Task: estimate the rev-vdW-DF2 result for adsorbed Hf(NH2)Cl2 on Hf/N-terminated HfN(100).
Answer: length of the N–H bond in the adsorbed state 1.03 Å

Task: estimate the r2SCAN-D4//ωB97X-D3(BJ) result for the gas-phase dissociative ionization e⁻ + SnEt2 → SnEt + C2H5⁺ + 2 e⁻ (remark: not checked against measurements).
Answer: thermochemical threshold E_th(0 K) 10.22 eV